According to r²SCAN, monoclinic Ni-Pt-Cu compound NiPt2Cu2 [C2/m, monoclinic] has a partial DOS of Ni 3d states at EF per eV and Ni atom of 0.94, a partial DOS of Pt 5d states at EF per eV and Pt atom of 0.62 and a partial DOS of Cu 3d states at EF per eV and Cu atom of 0.20.

At the HSE level, CaCoC2 [Cc] shows a computed minimum direct energy gap of 0.90 eV.

At the r²SCAN level, Gd3In5O12 [Ia-3d] shows a mean Bader charge on gadolinium atoms of 2.22 e, a mean Bader charge on indium atoms of 1.87 e and a mean Bader charge on oxygen atoms of -1.33 e.

At the r²SCAN level, LiZnP3O9 [P212121] shows a DOS effective mass md* of the conduction band of 0.52 mₑ, a CB effective density of states at 300 K of 9.4e+18 cm^-3, an energy separation to the next conduction band of 1.36 eV, a mh* of 12 mₑ, a hole density-of-states effective mass of 14 mₑ and an effective density of states in the valence band at 300 K of 1.3e+21 cm^-3.

According to r2SCAN+rVV10, trigonal RbHgAsCl6 [P312, trigonal] has an As quadrupolar coupling constant CQ (absolute value) of 0.802 MHz, an As NQR frequency ν_NQR (highest line) of 0.401 MHz, a Cl-site Vzz of -11.4 ×10²¹ V/m², an EFG asymmetry parameter η at the Cl site of 0.87, a Cl quadrupolar coupling constant CQ (absolute value) of 22.5 MHz and a Cl NQR frequency ν_NQR (highest line) of 12.6 MHz.

According to HSE, triclinic C12H13B2N [P-1, triclinic] has a computed band gap of 3.36 eV.

According to r2SCAN+rVV10 shifted to the HSE06 gap, rhombohedral yttrium gallium selenide YGaSe2 [R-3m, rhombohedral] has a real part of the refractive index at 589 nm with the electric field perpendicular to c of 3.24 and a refractive index nc at 589 nm of 3.43.

At the HSE level, cubic strontium niobium molybdenum oxide Sr2NbMoO6 [Fm-3m, cubic] shows a computed minimum direct energy gap of 1.50 eV.

At the r²SCAN level, tetragonal Zr-Co-Au compound Zr2CoAu [P4/mmm, tetragonal] shows a size of the spin moment per cobalt atom with spin-orbit interaction included of 1.67 Bohr magnetons.

According to r2SCAN+U, orthorhombic manganese aluminum fluoride MnAlF5 [Cmcm, orthorhombic] has an average manganese spin moment with its induced spin polarisation included of 5 Bohr magnetons.

At the r²SCAN level, orthorhombic ordered RuGa0.75Al0.25 [Pmmm, orthorhombic] shows an ε″ (interband, 0.5 eV) of 42, an ε″ (interband, 0.75 eV) of 12, an ε″ (interband, 1 eV) of 5.4, an ε″ (interband, 1.25 eV) of 2.9, an ε″ (interband, 1.5 eV) of 1.8 and an ε″ (interband, 2 eV) of 3.4.

At the r²SCAN level, ZnMnGa4S8 [C2] shows an incompressibility of 48 GPa.

According to r2SCAN+U+rVV10, FeCrO2Cl2 [Pmm2] has a shortest Cr–O distance of 1.97 angstrom, a shortest Fe–O distance of 1.98 angstrom, a shortest Cr–Cl distance of 2.33 angstrom and a shortest Fe–Cl distance of 2.37 angstrom.

At the r²SCAN level, orthorhombic Sc-Zr-Ag compound ScZrAg6 [Pmm2, orthorhombic] shows a ρλ along the worst axis of 22.9 ×10⁻¹⁶ Ω m².

According to r²SCAN, monoclinic PdGeSbO6 [C2/c, monoclinic] has an effective density of states in the valence band at 300 K of 3e+19 cm^-3, a splitting between the top valence band and the next same-spin band of 0.45 eV and an energy offset to the valence-band maximum of the other spin channel of 0.40 eV.

According to r²SCAN, hexagonal Ti5P3O [P6_3/mcm, hexagonal] has a real relative permittivity (n² − k²) at 633 nm of -7.9 and an imaginary part of the dielectric function at 633 nm of 19.

At the r²SCAN level, orthorhombic ordered Hf0.5Zr0.5B2 [Immm, orthorhombic] shows a ρλ along the worst axis of 23.7 ×10⁻¹⁶ Ω m².

According to r²SCAN, tetragonal Sc-Mg-Rh compound Sc5Mg4Rh [P4/mmm, tetragonal] has a Rh-site Vzz of -2.60 ×10²¹ V/m² and an EFG asymmetry parameter η at the Rh site of 0.00.

At the r2SCAN+rVV10 shifted to the HSE06 gap level, rhombohedral rubidium lithium yttrium chloride RbLi2YCl6 [R-3, rhombohedral] shows a real part of the refractive index at 589 nm with the electric field perpendicular to c of 1.63 and a refractive index nc at 589 nm of 1.62.

At the r²SCAN level, orthorhombic Ag-Au compound Ag4Au3 [Immm, orthorhombic] shows an E_form of -0.07 eV atom⁻¹.

According to r2SCAN shifted to the HSE06 gap with spin–orbit coupling, monoclinic sodium gallium uranium oxide NaGaUO5 [C2/c, monoclinic] has a threshold energy for direct absorption of 1 per micrometer of 3.66 eV, a computed E_onset − Eg of 0.11 eV, a threshold energy for direct absorption of 10 per micrometer of 4.56 eV, a 589 nm absorption coefficient due to k-conserving transitions of 0.00 per μm and an ideal solar cell efficiency η (thickness L = 0.5 μm, direct absorption) of 0.7 %.

At the r2SCAN+U level, monoclinic Ba2CoMnAl2F14 [C2/c, monoclinic] shows a shear modulus μ of 32.3 GPa, a tensile modulus of 85.0 GPa, a Poisson coefficient of 0.32, a D_calc of 4.64 g cm⁻³, a bulk modulus of 76.2 GPa and a universal elastic anisotropy index of 0.33.

At the r2SCAN+rVV10 level, monoclinic manganese niobium selenide MnNbSe4 [P2/m, monoclinic] shows a manganese 3d occupation number per atom of 5.3, an occupied Mn 3d band centre relative to EF of -3.57 eV, a niobium 4d occupation number per atom of 3.9, a selenium 4p occupation number per atom of 4.4 and an occupied Se 4p band centre relative to EF of -3.18 eV.

According to r²SCAN, monoclinic Gd(SO4)(OH) [P2_1/c, monoclinic] has an incompressibility of 92 GPa.